Calculated properties

With PBEsol on HSE06 geometries, we obtain for a defect pair of Si substituting for B and a B vacancy (Si_B–V_B) in h-BN [P6_3/mmc] (at the measured lattice, charge -3, spin 1/2, about C1 symmetry, nucleus: N with 2 B at 1.43 Å and 1 Si at 1.80 Å, 1.8 Å from the atom with the most spin) an a_iso(¹⁴N) of 19.7 MHz, a dipolar hyperfine coupling T of ¹⁴N (A∥ = A_iso + 2T) of 2.28 MHz, a CQ(¹⁴N) of -0.67 MHz and a local spin population from Voronoi analysis of 0.049 electrons.

Calculations on the gas-phase insertion NbCl5 + SiHCl → Nb(SiHCl2)Cl4 with CCSD(T)//ωB97X-D3(BJ) (remark: the same calculation in ωB97M-V missed its lab check on transition metals' reaction enthalpies; an atom bridges the metal and another atom in the product) yield a heat of reaction ΔH at 298 K of -189.9 kJ mol⁻¹.

Calculations on the gas-phase conversion of TiI4 to TiBrI3 via protonolysis by HBr with release of HI with ωB97M-V//ωB97X-D3(BJ) (remark: this method missed its lab check on activation energies) yield a ΔH‡(298 K) relative to separated reactants on the singlet surface of 58.4 kJ mol⁻¹.

With r2SCAN+rVV10, we obtain for the etch step (*Ge)2GeF2 + Cl2(g) → (*Ge)GeClF2 + *GeCl (Cl2 breaking the Ge-Ge back bond; once the site has reacted with 1 F2) on Ge(111), with one F on each top Ge atom (1.25 nm² cell) (remark: this method missed its lab check on barriers; a lower path may exist; an adsorbed atom starts beneath the surface) an Ea from the adsorbed state of 0.66 eV, a transition-state energy vs. reactants at infinite separation of 0.41 eV and an overall barrier (largest rise from any state to a later one) of 0.66 eV.

Calculations on the nearest metal to an H on metal at an O vacancy holding one H (charge -1; with two electrons trapped on metals) in amorphous 3:2:1 indium-gallium-zinc oxide with HSE06 ΔSCF on r2SCAN geometries (remark: not checked against measurements; a learned potential made the glass; without the cell's charged background, about 0.2 eV higher per unit of positive charge; most sites may ionize in a larger cell; some sites include a lasting rearrangement of the glass; most sites are probably less stable than at charge +1) yield a ΔEB(In 3d) relative to the In average in the defect-free film (minimum of 12 In sites) of -0.40 eV, a highest In 3d core-level shift among 12 In sites, relative to the mean In 3d binding energy of the defect-free film of 0.55 eV, an average In 3d BE shift for the 9 sites with 4 O and 1 H nearest neighbors (vs. the In mean in the defect-free film) of -0.10 eV, an average In 3d BE shift for the 3 sites with 5 O and 1 H nearest neighbors (vs. the In mean in the defect-free film) of -0.31 eV, a ΔEB(Zn 2p) relative to the Zn average in the defect-free film (mean of 4 sites where the atom is Zn) of -0.03 eV and a ΔEB(Zn 2p) relative to the Zn average in the defect-free film (minimum of 4 Zn sites) of -0.42 eV.

With r2SCAN+rVV10, we obtain for the band of the antisymmetric Hf-O stretch of O bonded to two Hf and Ru (mixed with the antisymmetric Hf-O stretch of O bonded to three Hf and Ru; Ru-C stretch of CH bonded to two C and Ru; one mode per cell) at the reacting site after the step O-H* + RuCp2 → O-Ru(C5H5)* + CpH on (-111) facet of monoclinic HfO2 hydroxylated to 2.3 terminal and 2.3 bridging OH sites per nm² (1.3 nm² per periodic cell) (remark: the product may have lower forms; less sure, as it couples to atoms that were held) a contrib. of named motion to band of 38 %.

With DD-RSH-CAM, we obtain for Na on Al's site in Ga7AlAs8 [F-43m] (an ordered alloy) (remark: spin-orbit coupling matters here, and is left out; may be too deep; a charge may not be stable; a less sure level) an E(0/−1) - E_VBM of 0.46 eV and an E_CBM - E(0/−1) of 1.25 eV.

Calculations on an In atom (bonded to 6 O; 2.88 Å from the defect) at interstitial H (charge -1; as a hydroxyl; nearest metals Zn at 2.4 Å, In at 2.6 Å, In at 2.7 Å, Zn at 2.8 Å and In at 2.9 Å) in a-In-Zn-O (cation ratio In:Zn = 2:1) with r²SCAN (remark: such values missed their lab check, which had only other elements; a learned potential made the glass; it may ionize in a larger cell; metals trap two of the electrons, and in HSE06 such forms are almost never as stable as charge +1; includes a lasting rearrangement of the glass) yield a ¹¹⁵In quadrupolar coupling constant C_Q of 290 MHz and an electric field gradient asymmetry parameter of 0.46.

With harmonic transition-state theory on RPBE//rev-vdW-DF2, we obtain for the reaction Al(CH3CH(CH2)CH3)2I* → Al(CH3CH(CH2)CH3)I* + CH3CH(CH2)CH3* on Al/Cu-terminated η2-CuAl(001) (axes b < c < a) (remark: no saddle was found on the path) a log10 kf(200 °C) in s⁻¹ of 12.5, a log10 kf(300 °C) in s⁻¹ of 12.7, a log10 kf(400 °C) in s⁻¹ of 12.9, a log₁₀(k_−1/s⁻¹), reverse step, per site with θ = 1 for each reacting adsorbate, T = 300 °C of 8.6 and a base-10 logarithm of the reactive sticking coefficient at 300 °C of -3.2.

With LAK on r2SCAN geometries, we obtain for the nearest metal to an H on metal at an O vacancy holding two H (charge 0) in amorphous In-Ga oxide (In:Ga = 2:1) (remark: such values missed their lab check; a learned potential made the glass; some sites aren't minima in HSE06; some sites include a lasting rearrangement of the glass) a mean absolute ⁷¹Ga quadrupolar coupling constant C_Q over 9 sites where that atom is Ga of 18.6 MHz, a ⁷¹Ga QCC magnitude (C_Q), min. of 9 sites where the metal is Ga of 7.1 MHz, an upper end of the range of unsigned ⁷¹Ga quadrupole couplings C_Q at 9 such gallium sites of 35.4 MHz, a 1σ variability of the ⁷¹Ga QCC magnitude (C_Q) among 9 Ga sites of 8.9 MHz, a mean ⁷¹Ga NQCC magnitude C_Q, averaged over the 5 sites bonded to 3 O and 1 H of 18.0 MHz and a mean ⁷¹Ga NQCC magnitude C_Q, averaged over the 4 sites bonded to 4 O and 1 H of 19.4 MHz.

Calculations on an O atom (bonded to 3 Si at 1.75 to 1.80 Å; 4.4 Å from the defect's centre; 2.8 Å into the amorphous SiO2 from the interface) at an O vacancy (charge +2; 5.4 Å into the amorphous SiO2 from the interface) in a stack of SiO2-covered 4H-SiC(1-100) with HSE06 ΔSCF (remark: atoms' shifts narrowly missed their lab check; one small model of the interface) yield a defect-induced shift in the O 1s binding energy of the same atom of 3.26 eV.

With rev-vdW-DF2 on r2SCAN+rVV10 geometries, we obtain for the reaction W-O + H2S → W-SH + H-O of one molecule with one W-O bond in amorphous-phase WO3 (avg. over 3 typical bond sites) (remark: barely checked against measurements; a learned potential made the glass; its cells are open ones, with large voids; probably about 0.2 eV too low, to judge by coupled cluster on molecules; the search is unsure in glasses with a metal; at some sites the attacked bond doesn't fully break; at some sites a higher saddle may lie on the way) a transition state energy ETS (referenced to the free gas and pristine glass) of 0.64 eV.

With r2SCAN+rVV10, we obtain for one indium atom on free-standing monolayer 1H-WSe2 with oxygen in place of one selenium of the upper face (remark: this method missed its lab check) a relative energy of the deepest site (zero: adatom on pristine sheet) of -0.42 eV.

With transition-state theory on rev-vdW-DF2//r2SCAN+rVV10, we obtain for the reaction SiH2Cl* → SiH2* + Cl* (decomposition of an adsorbed fragment; the group's Cl moves to a surface Ge atom that is three or more bonds from its site, and its Si atom bonds to a surface Ge atom that is two bonds from its site) at the two atoms of one dimer (Ge-SiH2Cl and Ge-Cl) on otherwise bare Si(001)-2×1 with a single-atomic-layer Ge termination (in-plane supercell area 2.36 nm²) (remark: r2SCAN+rVV10 missed its lab check on barriers; the reference surface relaxed to a lower form) a common logarithm of the reaction rate constant over the barrier (s⁻¹) at T = 400 °C of 6.6, a common logarithm of the reaction rate constant over the barrier (s⁻¹) at T = 600 °C of 7.8, a common logarithm of the reaction rate constant over the barrier (s⁻¹) at T = 800 °C of 8.5 and a common logarithm of the reaction rate constant over the barrier (s⁻¹) at T = 1000 °C of 9.0.

Calculations on the gas-phase dissociation MnCp(CO)2(CNMe) → MnCp(CO)(CNMe) + CO (CNMe: methyl isocyanide) with ωB97M-V//ωB97X-D3(BJ) (remark: not checked against measurements; the double hybrid and the other functionals disagree; a ground state's spin is unsure) yield a bond cleavage energy at 0 K of 1.69 eV.

Calculations on a free-standing (001) film of 6 cation layers cut from monoclinic (P21/c) Hf0.5Zr0.5O2 (Hf and Zr in alternate planes, 2×1 cell, bare, doped with 1 Ge for Hf per 53 Å² cell, dopants in the middle layers) with r2SCAN+rVV10 (remark: not checked against measurements) yield a Ge doping energy ΔE with uptake of GeO2 (rutile) and release of HfO2 (monoclinic) of 0.641 eV per Ge.

Calculations on an O atom (bonded to 2 Si at 1.61 to 1.65 Å with an angle of 135°; 2.6 Å from the defect's centre; 0.6 Å into the Si from the Si/SiO2 interface at the channel's upper face) at interstitial O (charge 0; 1.4 Å into the amorphous SiO2 from the Si/SiO2 interface at the channel's upper face) in a stack of Si(001)/SiO2/HfO2 stack with PBEsol ΔSCF on HSE06 geometries (remark: atoms' shifts narrowly missed their lab check; one small model of the interface; atoms move off their sites) yield a defect-induced shift in the O 1s binding energy of the same atom of -0.66 eV, an O 1s chemical shift due to initial-state effects, relative to the same atom in the defect-free system of -0.23 eV and a screening part of the defect-induced O 1s core-level shift (same atom, with vs. without the defect) of -0.43 eV.

Calculations on an isolated nickel adatom on the (111) surface of gold subjected to 1.5% tensile biaxial strain with PBEsol (remark: not checked against measurements) yield an Ed (hopping, easiest direction) of 0.160 eV and an adatom–surface atom exchange barrier, Eex of 0.809 eV.

Calculations on an O atom (bonded to 2 In and 2 Ga; 2.31 Å from the defect) at interstitial H (charge +1; as a hydroxyl; nearest metals In at 2.5 Å, In at 2.5 Å, Ga at 2.5 Å, Ga at 2.5 Å and In at 2.9 Å) in amorphous 2:1:1 indium-gallium-zinc oxide with r²SCAN (remark: not checked against measurements; a learned potential made the glass; without the cell's charged background, about 0.2 eV higher per unit of positive charge; with the core hole its sign may differ) yield an O 1s binding energy shift in the initial-state approximation, relative to the O mean in the pristine film of 0.46 eV and a ΔEB(O 1s, initial state) with respect to the same site in the defect-free cell of 0.04 eV.

Calculations on layered hexagonal (held flat) GaN with Sr on 4.17% of the cation sites and Si on 4.17% of the cation sites (stress-free, one quasi-random Ga44Sr2Si2N48 cell) with r²SCAN (remark: not checked against measurements) yield an energy relative to the wurtzite phase of 495.5 meV per formula unit.

Calculations on As substituting for Al (As_Al) in corundum (Al2O3) (total magnetization (μB): 0 for q = +2, 1 for q = +1) with HISS (remark: one charge is never the lowest (negative U); such values missed their lab check) yield a relaxation energy in charge state +2, from the equilibrium geometry of charge state +1 of 2.13 eV, a dimensionless Huang–Rhys coupling constant S for the defect relaxing in charge state +2 from its charge +1 geometry of 26, a ħω_eff, charge state q = +2, along the +2/+1 configuration coordinate of 77 meV, a relaxation energy in charge state +1, from the equilibrium geometry of charge state +2 of 2.31 eV, a dimensionless Huang–Rhys coupling constant S for the defect relaxing in charge state +1 from its charge +2 geometry of 30 and a ħω_eff, charge state q = +1, along the +2/+1 configuration coordinate of 72 meV.

Calculations on an O atom (in CHO2Ru; bonded to C and Ru; accepting an H bond from O; one of 2 alike) of the adsorbed product of the step O-Ru(C5H5)* + HCOOH → O-Ru(O2CH)* + CpH (earlier: RuCp2 binds at O-H and loses Cp as CpH) on α-cristobalite SiO2(101) surface with 4.9 single silanol groups per nm² (coverage 0.61 × 10¹⁴ cm⁻²) with r2SCAN ΔSCF on r2SCAN+rVV10 geometries (remark: its lab check passed, but had no case like this; the product may have lower forms) yield an O 1s binding energy (referenced to the vacuum level of the adsorbate-free surface, calibrated to one measured line) of 538.33 eV, an oxygen 1s core-electron binding energy shift (ΔCEBE) from the same level in the substrate of 0.36 eV, an O 1s XPS shift due to initial-state effects, measured from the substrate's own peak of 0.81 eV and a final-state (screening) contribution to the O 1s binding energy shift from the substrate line of -0.45 eV.

Calculations on one Zr-for-Si substitution 0.5 Å deep in tetragonal WSi2(112) with Si termination (Zr shifts off the site during geometry optimization) with rev-vdW-DF2 (remark: this method missed its lab check on pure metals) yield a ΔE_sub (Zr from Zr(s), Si to Si(s)) of -0.25 eV and a segregation energy relative to the equivalent site 4.4 Å below the surface (negative if this site is favored) of -1.56 eV.

With r2SCAN+rVV10 on rev-vdW-DF2 geometries, we obtain for an ordered monolayer of the phosphonic acid C4H11O3P (R-PO(OH)2 → RPO3H* + H*, R = butyl, H* on a surface anion) on adsorbate-free rutile-type SnO2(110) (4.66 molecules/nm², 2 per cell) (remark: not checked against measurements; sensitive to the slab's thickness; not every molecule is bonded to the surface; protons moved, so the layer isn't quite the equation's product) an average reaction energy per adsorbate (uncoated surface and gas as reference, negative = favourable) of -3.15 eV.

With HSE06, we obtain for V_O near the HfO2/GaN(0001) interface (interface 2 between GaN (N face, (000-1)) and amorphous HfO2, 1.9 Å into the HfO2, 2 Hf nearest neighbours) (remark: one site in one model; this method missed its lab check) an effective U for charge state 0 of 0.09 eV and an effective U for charge state -1 of 0.39 eV.

Calculations on the polar Pca2₁ phase of ZrO2 with 6.25 cat.% Mg and compensating vacancies on 3.12% of O sites (film orientation (111), biaxial strain 0%, one Zr30Mg2O62 SQS, switching path: uniform, polar ↔ spacer layer swap) with r2SCAN+rVV10 (remark: not checked against measurements) yield an energy barrier to polarisation reversal, ΔEb of 29.5 meV per formula unit, a total energy change on polarization reversal with the dopant configuration frozen of 25.6 meV per formula unit, a spontaneous polarisation along c, taken as half the switched charge of 43.2 μC/cm2 and a Ps along the film normal of 25.0 μC/cm2.

Calculations on a Zn atom (with a share of the trapped electrons; neighbours O at 1.90, 2.03 and 2.11 Å; nearest metal Ga at 2.43 Å; 2.58 Å from the defect) at an O vacancy holding one H (charge -1; as H on metal; the missing O was bonded to 1 Ga and 3 Zn; nearest metals Zn at 1.7 Å, Zn at 1.9 Å, Ga at 2.2 Å, Zn at 2.6 Å and Ga at 3.2 Å) in amorphous Ga-Zn oxide (Ga:Zn = 1:1) with LAK on r2SCAN geometries (remark: such values missed their lab check; a learned potential made the glass; metals trap two of the electrons) yield a C_Q(⁶⁷Zn) of 35.2 MHz and an electric field gradient asymmetry parameter of 0.63.

With PBE0-D3(BJ) on r2SCAN+rVV10 geometries, we obtain for the reaction Al-O + H2S → Al-SH + H-O of one molecule with one Al-O bond in amorphous-phase LaAlO3 (avg. over 3 typical bond sites) (remark: the same calculation in r2SCAN+rVV10 missed its lab check on reaction energies; a learned potential made the glass; the search is unsure in glasses with a metal; many such bonds gave no path; at some sites the attacked bond doesn't fully break; at some sites it includes a lasting rearrangement of the glass) an energy of the product minus that of the free molecule plus the empty glass of 1.63 eV.

With r2SCAN on r2SCAN+rVV10 geometries, we obtain for a C atom (in C12H33N4Zr; bonded to 3 H and C; one of 4 alike) of reacted Zr(NEtMe)4 (turned into C12H33N4Zr (with H from the slab, on Ga and O)) on amorphous InGaZnO4 with 6.9 OH per nm² (coverage 0.43 per nm²) (remark: one small patch, and a learned potential made the glass; the surface is metastable, as it has a lower form; other products may be lower) a Q_Bader of C (ground state) of 0.00 e, an atoms-in-molecules (AIM) charge on C with the core vacancy present and its charge counted of -1.08 e, a number of electrons gained by the adsorbate on core-hole formation from Bader analysis, which overestimates the charge transfer of 0.12 and a peak-to-peak variation of the initial-state carbon 1s shift among like atoms of 0.26 eV.

Calculations on an O atom (bonded to 2 In and 1 Ga; 3.75 Å from the defect) at an O vacancy (charge 0; the missing O was bonded to 2 In and 2 Zn; nearest metals Zn at 1.6 Å, Zn at 1.8 Å, In at 1.8 Å, In at 2.5 Å and Zn at 3.7 Å) in amorphous In-Ga-Zn oxide (In:Ga:Zn = 3:1:1) with LAK on r2SCAN geometries (remark: such values missed their lab check; a learned potential made the glass) yield a ¹⁷O quadrupolar coupling constant C_Q of 4.32 MHz.

With r²SCAN, we obtain for interstitial Ar in Cu2O [Pn-3m] (in the lowest form on its migration path) (remark: depends on the cell's size; not checked against measurements) a V_rel (q = 0) of 21.1 Å^3.

With HSE06, we obtain for H interstitial near the o-Hf0.5Zr0.5O2(100)/a-Al2O3 interface (1.4 Å into the orthorhombic Hf0.5Zr0.5O2 from interface 1, bonded to 1 O + 1 Zr at charge +1, bonded to 2 Hf + 1 Zr at charge -2) (remark: one site in one model) a net spin polarization N↑ − N↓ in charge state -1 of 0.00 Bohr magnetons, a shortest bond distance from the H atom, to a neighbouring Hf, charge state -1 of 1.955 angstrom and an IAO partial charge on H (charge state -1) of -0.25 e.